Simulation summary

TiNbMoAl (No. 99) (shear strain of +3.6% between the [001] and [110] directions) was studied in SevenNet-0 (machine-learned potential), where its energy relative to the unstrained cell equals 2.943 meV/atom and its shear stress equals 1.588 GPa. AgBiOTe (No. 129) (shear strain of +2.25% between the [001] and [110] directions) was studied in MS-B86bl, where its energy relative to the unstrained cell equals 0.736 meV/atom and its shear stress equals 0.571 GPa. Within r²SCAN, zinc-blende magnesium selenide (No. 216) (shear strain of +3.6% between the [001] and [110] directions) is found to have an energy relative to the unstrained cell of 2.857 meV/atom and a shear stress of 0.958 GPa. mercury(II) telluride (No. 216) (+2.4% biaxial strain parallel to (001)) was studied in rVV10, where its energy relative to the unstrained cell equals 3.337 meV/atom and its mean in-plane stress, positive in tension equals 0.600 GPa.